DFT results

- Sc2GaAlO6 in R3, Sn_Ga, substitution level 1/4: PET-OMat-S+D3(BJ) (machine-learned potential) ΔE_sub 1.3 eV